Simulation summary

| Crystal | Space group | Functional | Remark | Total magnetic moment per atom [μ_B/atom] |
|---|---|---|---|---|
| MnYB2 | Pnma | r2SCAN | - | 0.0 |
| Ir3Ni2La | Amm2 | r2SCAN | - | 0.0 |
| ReScO5 | Pnma | r2SCAN | - | 0.0 |
| ZrSc3N | P6_3/mmc | r2SCAN | - | 0.0 |
| Y3Ge5 | P-62c | r2SCAN | - | 0.0 |
| Al6Mo7B28 | P6/m | r2SCAN | - | 0.0 |
| Au2Ti | I4/mmm | r2SCAN | - | 0.0 |
| HgSb2O6 | P-31m | HSEsol | - | 0.0 |
| Re3WZr2 | R-3m | r2SCAN | - | 0.0 |
| SnZnMgO4 | P4_122 | r2SCAN | - | 0.0 |
| Mg2FeTi3N6 | Pmma | r2SCAN | - | 0.0 |
| Zr3Os2Cd2 | I4/mmm | r2SCAN | - | 0.0 |
| Be24Zn7GeTe32 | R3m | r2SCANh | - | 0.0 |
| ScTb3S6 | Ia-3 | r2SCAN | 4f moments left out | 0.0 |
| Hf6NTe2 | P2_12_12 | r2SCAN | - | 0.0 |
| GaZnMgSr2LiN4 | P2_1 | HSEsol | - | 0.0 |